Calculated properties

Formula, Symmetry, Functional, Result
MnGeS3, P21/c, r2SCAN+rVV10, gap slope with pressure -72.7 meV/GPa; calculated gap slope with log volume 1.15 eV; calculated least direct gap slope with log volume 2.19 eV; log moment slope with log volume 0.06; hydrostatic bulk modulus 15.8 GPa
beta-Nb3Br8, -, r2SCAN+rVV10 shifted to the HSE06 gap, refractive index at long wavelengths 2.79; electronic permittivity 7.78; refractive index at 589 nm 2.27; birefringence at long wavelengths 0.159; birefringence at 589 nm 0.331; onset of direct absorption at 1 per μm 1.26 eV